Computed values

| Compound | System | Theory | Remark | r‡(O-Hf), longer of two cleaved bonds [angstrom] | Lower bound on the imaginary frequency of the first-order saddle point [1/cm] |
|---|---|---|---|---|---|
| aminated monoclinic HfO2(001) with bridging NH2 and OH densities of 3.8 and 3.8 nm⁻² | etch step *Hf + *OH + HF(g) + H2O(g) → *Hf-F + H2O(g) + H2O(g) (HF turning OH into H2O, with H2O as the proton's relay), A = 1.06 nm² per surface cell | r2SCAN+rVV10 | the surface is metastable, as it has a lower form | 2.27 | 598 |